Simulation summary

potassium graphite (KC8), structure optimized with r2SCAN, axes chosen so that c > b > a / r²SCAN / average Fermi velocity: 7.13 ×10⁵ m/s
amorphous oxide with a metal composition of In:Ga:Zn = 1:3:6, Ga atom (neighbours O at 1.83, 1.83 and 1.85 Å; H at 1.69 Å; nearest metal Zn at 3.02 Å; 1.69 Å from the defect) at an O vacancy holding one H (charge 0; as H on metal; the missing O was bonded to 1 Ga and 3 Zn; nearest metals Zn at 1.8 Å, Ga at 1.9 Å, Zn at 2.2 Å, Zn at 2.7 Å and Zn at 3.5 Å) / r²SCAN (remark: not checked against measurements; a learned potential made the glass; it may ionize in a larger cell; this method's Ga and In couplings were 30 to 70% too small in two measured radicals; the isotropic part lacks core polarization; this form is never the stable one in HSE06) / isotropic average Tr(A)/3 of the ⁶⁹Ga hyperfine tensor: 278 MHz / ⁶⁹Ga principal HFCC (smallest in magnitude): 261 MHz / ⁶⁹Ga hyperfine coupling A_yy (intermediate-magnitude principal value): 262 MHz / principal ⁶⁹Ga hyperfine coupling constant of largest magnitude: 312 MHz
gaseous Ru(acac)2⁺, quartet, cation of: bis(acetylacetonato)ruthenium / ωB97X-D3(BJ) / Hirshfeld charge on Ru: 0.72 e / Hirshfeld charge on each acetylacetonato ligand: 0.14 e / Hirshfeld ρ_s(Ru): 2.42 / Hirshfeld spin population on each acetylacetonato ligand: 0.29
isolated neutral H–Mg diatomic system, lowest state found, V(r)/(Z_1Z_2e²/4πε_0r) / scalar-relativistic r2SCAN (remark: not checked against measurements) / screening function φ(0.05 Å): 0.735 / screening function φ(0.07 Å): 0.665 / screening function φ(0.1 Å): 0.577 / screening function φ(0.125 Å): 0.514 / screening function φ(0.15 Å): 0.457 / screening function φ(0.2 Å): 0.362